Computed values

When rock salt AlN with Be on 25% of the cation sites and Si on 25% of the cation sites (stress-free, one quasi-random Al24Be12Si12N48 cell) is calculated with r2SCAN+rVV10, the effective coordination number of N is 5.1 and the average bond distance of N to its bonded neighbors is 1.917 angstrom.
When the gas-phase dissociative ionization e⁻ + GaMe(SMe) → GaMe + SMe⁺ (rearranged) + 2 e⁻ is calculated with PBE0-D3(BJ)//ωB97X-D3(BJ) (remark: not checked against measurements), the E<sub>th</sub> (thermochemical, 0 K) is 9.90 eV.
When an O atom (in C5MoO5; bonded to C; one of 3 alike) of reacted Mo(CO)6 (split into C5MoO5 (on N and Si) and CO (on N and Si)) on clean (0001) surface of β-Si<sub>3</sub>N<sub>4</sub> (surface concentration Γ = 0.67 nm⁻²) is calculated with HSE06 ΔSCF on r2SCAN+rVV10 geometries (remark: not checked against measurements; the surface is metastable, as it has a lower form; other products may be lower), the core-level O 1s binding-energy shift relative to O bonded to C in gaseous hexacarbonylmolybdenum is -1.38 eV.
We ran HISS on regular Si–O bond near the interface between amorphous SiO<sub>2</sub> and amorphous HfO<sub>2</sub> on top of it (1.3 Å into the amorphous SiO2 from interface 1, total charge 0, reaction: among the atoms of Si-O + HCl, a step that breaks Cl-H and forms O-H and Si-Cl) (remark: one path at one site in one model; a more direct path may be much lower; more than one step, with one saddle converged; not checked against measurements) and found that its E<sub>a</sub> (forward) is 2.79 eV.
When an In atom (bonded to 6 O; 3.78 Å from the defect) at an O vacancy holding one H (charge -1; as H on metal; the missing O was bonded to 3 In and 1 Ga; nearest metals Ga at 1.8 Å, In at 2.2 Å, In at 2.4 Å, In at 2.5 Å and Ga at 3.4 Å) in amorphous In-Ga-Zn oxide (In:Ga:Zn = 2:1:2) is calculated with r²SCAN (remark: not checked against measurements; a learned potential made the glass; it may ionize in a larger cell; metals trap two of the electrons, and in HSE06 such forms are almost never as stable as charge +1; without the cell's charged background, about 0.2 eV higher per unit of positive charge; with the core hole its sign may differ), the ΔE<sub>B</sub>(In 1s, initial state) with respect to the pristine-film In average is -0.01 eV and the ΔE<sub>B</sub>(In 1s, initial state) with respect to the same site in the defect-free cell is -0.08 eV.
We ran PBEsol on HSE06 geometries on the (Si<sub>Al</sub> + Ge<sub>Al</sub>) complex in corundum (aluminium oxide) (charge +1, spin 1/2, about C1 symmetry, nucleus: O with 3 Al at 1.84 to 1.94 Å and 1 Ge at 2.14 Å, 2.14 Å from the atom with the most spin) (remark: this charge is never the stable one) and found that its isotropic ¹⁷O hyperfine constant A<sub>iso</sub> is -63.3 MHz, its ¹⁷O dipolar hyperfine coupling T (A∥ = a<sub>iso</sub> + 2T) is -12.3 MHz, its ¹⁷O quadrupole coupling constant is 2.33 MHz and its net unpaired spin inside the atomic Voronoi polyhedron is 0.080 electrons.
When the (H<sub>i</sub> + V<sub>O</sub>) complex in cuprite (dicopper oxide) (charge -1, C2v symmetry, local vibrational mode: the highest of 2) is calculated with RPBE at r2SCAN's lattice, the harmonic frequency calculated in the 72-atom host supercell with one k-point is 1240 cm^-1.
We ran r2SCAN+rVV10 on tetragonal (P42/nmc) HfO2 with La on 12.5% of the cation sites and compensating vacancies on 3.12% of the O sites, with the dopants filling adjacent cation planes in turn, normal to the polar phase's c axis (stress-free, Hf28La4O62 cell) (remark: the tetragonal cell is distorted, and is tetragonal only on average; the atoms moved further after the cell was relaxed, which leaves some stress) and found that its calculated density is 9.915 g/cm^3.
When atomic Cl on CH<sub>3</sub>-precovered (5.2 nm⁻²) Ni/Si-terminated NiSi(111) (1.16 nm² surface supercell) is calculated with rev-vdW-DF2, the shortest Cl-Si distance (adsorbate Cl, surface Si) is 2.35 angstrom and the shortest Cl-Ni distance (adsorbate Cl, surface Ni) is 2.41 angstrom.
When the (Si<sub>Hf</sub> + Sc<sub>Hf</sub>) complex in polar orthorhombic hafnium dioxide [Pca2<sub>1</sub>, #29] (charge -2, spin 1/2, about C1 symmetry, nucleus: Si with 3 O at 1.68 to 1.70 Å, part of the defect and with the most spin) is calculated with HSE06 (remark: the electron may be partly the host's own; the isotropic part lacks core polarization), the isotropic hyperfine interaction with the ²⁹Si nucleus is -1690 MHz and the anisotropic part b of the silicon-29 hyperfine interaction (where A∥ = a + 2b) is -59.4 MHz.
When HCOOH* dissociation into COOH* + H* on the Rh(111) surface at an acac coverage of 1.9 nm⁻² (1.57 nm² cell, acac: acetylacetonate) is calculated with harmonic transition-state theory on rev-vdW-DF2 (remark: this method missed its lab check on clean surfaces' barriers; any barrier to entering the layer is left out), the log10 of the reactive uptake coefficient at 300 °C, excluding site blocking by the layer is -0.3.
We ran ωB97M-V//r2SCAN+rVV10 on the reaction La(NH2)2* + Cl* → La vacancy + LaCl(NH2)2(g) at a top La atom (originally bonded to 8 Cl) on LaCl<sub>3</sub>(10-10) facet (surface unit cell of 1.96 nm²) (remark: not checked against measurements) and found that its etch product desorption energy is 5.72 eV.
When one impact of a neutral 50 eV Ar atom on Si(100)-(2×1) with Br-saturated dimers (1 Br on each dimer Si) (normal incidence at 0 K, aimed 0.1 Å off the highest Si, the path missing an Br 2.1 Å above the top by 0.77 Å and a top-level Si by 0.10 Å, when the force on the projectile is largest) is calculated with PBEsol on r2SCAN geometries (remark: not checked against measurements; one trajectory, not a mean), the E<sub>pot</sub> relative to the resting slab plus the isolated projectile is 24.55 eV.
We ran r2SCAN+rVV10 on the band of the symmetric C-H stretch of CH3 bonded to N (one mode per cell) at the reacting site after the step SiMe3(NMe2) → SiMe3* + NMe2* on bare InP(110) (1.5 nm² cell) (remark: not checked against measurements; the product may have lower forms) and found that its IR intensity per cell with the field normal to the surface is 0.0 km/mol.
When HCOOH(ads) → HCO(ads) + OH(ads) on Mo(321) at an acac precoverage of 1.8 nm⁻² (1.67 nm² cell, acac: acetylacetonate) is calculated with optB88-vdW//rev-vdW-DF2 (remark: the same calculation in rev-vdW-DF2 missed its lab check on clean surfaces' barriers; the layer has a lower arrangement that the search missed; any barrier to entering the layer is left out), the E<sub>TS</sub> relative to the gas-phase reactant is -1.51 eV.
We ran PBEsol on HSE06 geometries on the (Nb<sub>Zr</sub> + F<sub>O</sub>) complex in monoclinic zirconium oxide (charge 0, spin 1, on the O site with 3 Zr at a mean 2.09 Å, about C1 symmetry, nucleus: Nb with 6 O at 2.09 to 2.28 Å and 1 F at 2.22 Å, part of the defect and with the most spin) (remark: not checked against measurements) and found that its ⁹³Nb quadrupolar coupling constant (C<sub>Q</sub>) is -43.4 MHz.